{"formula": "Tl2HSBr", "sg": "P2_1/m, No. 11", "case": "(100)-oriented surface, t_film = 12.0 Å", "xc": "LDA", "ionization potential [eV]": 5.15}
{"formula": "ordered ReSe0.5Te1.5", "sg": "P-1, No. 2", "case": "atomically thin sheet, 1 layer thick", "xc": "HSE06+D3", "ionization potential [eV]": 5.19}
{"formula": "ZnB2C8N8", "sg": "P-3m1, No. 164", "case": "atomically thin sheet, 1 layer thick", "xc": "rev-vdW-DF2", "ionization potential [eV]": 9.87}
{"formula": "ordered Cd0.8Hg0.2Te", "sg": "I-4m2, No. 119", "case": "(100)-oriented surface, t_film = 4.6 Å", "xc": "r2SCAN+D3(BJ)-ATM", "ionization potential [eV]": 5.51}
{"formula": "CdZnS2", "case": "(110) film, about 10 Å thick ({21-30} on the underlying hexagonal axes), with Te for the outermost S", "xc": "HISS", "ionization potential [eV]": 6.26}
{"formula": "ordered CdS0.4Se0.6", "sg": "R3m, No. 160", "case": "(11-20)-oriented surface, t_film = 8.5 Å", "xc": "HSE06", "ionization potential [eV]": 6.38}
{"formula": "BaNiAuP", "sg": "P4/nmm", "case": "(100) surface, 3.9 Å film", "xc": "HSE06", "ionization potential [eV]": 4.76}
{"formula": "ordered PbSnSe0.5Te1.5", "sg": "C2/m, No. 12", "case": "(010)-oriented surface, t_film = 11.1 Å", "xc": "LDA", "ionization potential [eV]": 4.60}